Calculated properties

formula, symmetry, system, functional, "calculated direct gap Eg,dir [eV]", measured
ScAlN2, P3m1, at 5 GPa, GW (G0W0@HSE06), 5.055, -
Cs2SrMgI2Br4, I4/mmm, on the lattice of Cs2CaMgI2Br4, DD-r2SCANH, 6.600, -
cubic CdInF3, #221, same cell size and shape as InZnF3, GW (G0W0@r2SCAN), 5.192, -
cubic SnCa2, #225, -, r2SCAN+D3(BJ), 0.968, SnCa2 (Pnma): band gap = 0.9 eV (298 K)